Simulation summary

## clean Ta(110) surface, surface Ta atom (bonded to H and 10 Ta, and to Si of the adsorbate; 0.1 Å above the adsorbate-free surface's top heavy atom) beside the adsorbed product of the step SiH2Cl* → SiH2* + Cl* (earlier: SiH2Cl2 dissociates at its bond to Cl), adsorbed at a surface density of 0.81 × 10¹⁴ per cm²
PBEsol ΔSCF on r²SCAN+rVV10 geometries results
remark: its lab check passed, but had no case like this; the product may have lower forms
Ta 4f7/2 BE (vs. EF, one-point calibration to experiment): 21.93 eV
Ta 4f7/2 core-level shift with respect to the substrate line: 0.36 eV

## distorted cubic TaN(100) without adsorbates, Ta atom (bonded to 5 Cl, and to N and 2 Ta of the surface) of intact adsorbed TaCl5, adsorbed at a surface density of 0.65 × 10¹⁴ per cm²
RPBE ΔSCF on r²SCAN+rVV10 geometries results
remark: its lab check passed, but had no case like this; the thin slab distorts; the surface is metastable, as it has a lower form; the slab is probably too thin, so it may be 0.4 eV off; its calibration, in a metal, may not carry over; less sure for a transition metal in a compound
Ta 4f7/2 BE (vs. EF, one-point calibration to experiment): 23.61 eV